We ran DD-r²SCAN on a zinc-site vacancy next to zinc-site silver (V(Zn)–Ag(Zn)) in wurtzite zinc monoxide (N↑ − N↓ equivalent to 1 μB at q = 0 and 0 μB at q = -1) (remark: a lower electronic state was found; such values missed their lab check) and found that its reorganization energy in charge state 0, from the optimized geometry of charge state -1 is 0.81 eV, its dimensionless Huang–Rhys coupling constant S for the defect relaxing in charge state 0 from its charge -1 geometry is 24, its effective phonon energy at charge 0, 0/-1 configuration coordinate is 28 meV, its reorganization energy in charge state -1, from the optimized geometry of charge state 0 is 0.98 eV, its dimensionless Huang–Rhys coupling constant S for the defect relaxing in charge state -1 from its charge 0 geometry is 25 and its effective phonon energy at charge -1, 0/-1 configuration coordinate is 35 meV.
When tin-site technetium (Tc(Sn)) in rutile tin(IV) oxide (space group P4₂/mnm) (charge 0, spin 3/2, about D2h symmetry, nucleus: Sn with 6 O at 2.06 to 2.07 Å, 3.71 Å from the atom with the most spin, mean of 4 alike, the lower in isotropic coupling's size of 2 such) is calculated with r²SCAN on HSE06 geometries (remark: the isotropic part lacks core polarization), the ¹¹⁹Sn isotropic hyperfine parameter is -38.0 MHz and the axial component b of the tin-119 hyperfine tensor (A∥ = A_iso + 2b) is -1.70 MHz.